First-principles data

crystal, symmetry, theory, remark, result
BiTeO4, Cc, r2SCAN, signs depend on the cell's orientation, piezoelectric stress coefficient (e11) 0.83 C/m²; piezoelectric stress coefficient (e12) -0.02 C/m²; piezoelectric stress coefficient (e13) -3.71 C/m²; piezoelectric stress coefficient (e15) -0.88 C/m²; piezoelectric stress coefficient (e24) 0.49 C/m²; piezoelectric stress coefficient (e26) 0.06 C/m²
tetragonal HgBeTe₂, "I4̄2d, no. 122", r2SCAN+rVV10 and r2SCAN, signs depend on the cell's orientation, piezoelectric stress coefficient (e14) 0.14 C/m²; piezoelectric stress coefficient (e36) -0.09 C/m²
monoclinic Cu₂CdSiSe₂S₂, "C2, no. 5", r2SCAN, signs depend on the cell's orientation, piezoelectric stress coefficient (e34) -0.17 C/m²; piezoelectric stress coefficient (e36) -0.17 C/m²
SrLaGa3O7, Cmm2, r2SCAN, signs depend on the cell's orientation, piezoelectric stress coefficient (e15) -0.51 C/m²; piezoelectric stress coefficient (e24) 0.26 C/m²; piezoelectric stress coefficient (e31) 0.02 C/m²; piezoelectric stress coefficient (e32) 0.19 C/m²; piezoelectric stress coefficient (e33) 0.17 C/m²
monoclinic CuCdGaS₃, "Cm, no. 8", r2SCAN, signs depend on the cell's orientation, piezoelectric stress coefficient (e31) -0.01 C/m²; piezoelectric stress coefficient (e32) 0.06 C/m²; piezoelectric stress coefficient (e33) -0.04 C/m²; piezoelectric stress coefficient (e35) -0.12 C/m²
Cd5(BO3)3Cl, Cm, r2SCAN, signs depend on the cell's orientation, piezoelectric stress coefficient (e11) 0.45 C/m²; piezoelectric stress coefficient (e12) 0.67 C/m²; piezoelectric stress coefficient (e13) -0.08 C/m²; piezoelectric stress coefficient (e15) -0.05 C/m²; piezoelectric stress coefficient (e24) 0.15 C/m²; piezoelectric stress coefficient (e26) 0.32 C/m²
triclinic Lu₃Y₁₃O₂₄, "P1, no. 1", r2SCAN, signs depend on the cell's orientation, piezoelectric stress coefficient (e11) 0.01 C/m²; piezoelectric stress coefficient (e12) 0.01 C/m²; piezoelectric stress coefficient (e13) 0.01 C/m²; piezoelectric stress coefficient (e14) 0.00 C/m²; piezoelectric stress coefficient (e15) 0.00 C/m²; piezoelectric stress coefficient (e16) 0.00 C/m²
tetragonal GaAlSb₂, "I4̄2d, no. 122", r2SCAN+rVV10 and r2SCAN, signs depend on the cell's orientation, piezoelectric stress coefficient (e14) -0.14 C/m²; piezoelectric stress coefficient (e36) -0.15 C/m²
monoclinic BaZrGe₂O₇, "C2, no. 5", r2SCAN, signs depend on the cell's orientation, piezoelectric stress coefficient (e14) 0.03 C/m²; piezoelectric stress coefficient (e16) 0.48 C/m²; piezoelectric stress coefficient (e21) -0.19 C/m²; piezoelectric stress coefficient (e22) -0.37 C/m²; piezoelectric stress coefficient (e23) -0.37 C/m²; piezoelectric stress coefficient (e25) 0.00 C/m²
hexagonal perovskite CsCuCl₃, "P6₁22, no. 178", r2SCAN+rVV10 and HSE06, signs depend on the cell's orientation, piezoelectric stress coefficient (e14) 0.02 C/m²
InTaO4, Pnc2, r2SCAN, signs depend on the cell's orientation, piezoelectric stress coefficient (e15) 0.48 C/m²; piezoelectric stress coefficient (e24) 2.01 C/m²; piezoelectric stress coefficient (e31) -0.02 C/m²; piezoelectric stress coefficient (e32) 0.47 C/m²; piezoelectric stress coefficient (e33) 1.29 C/m²
C4H4Li2O6, Cc, r2SCAN+rVV10 and r2SCAN, signs depend on the cell's orientation, piezoelectric stress coefficient (e31) -0.02 C/m²; piezoelectric stress coefficient (e32) 0.03 C/m²; piezoelectric stress coefficient (e33) 0.02 C/m²; piezoelectric stress coefficient (e35) -0.14 C/m²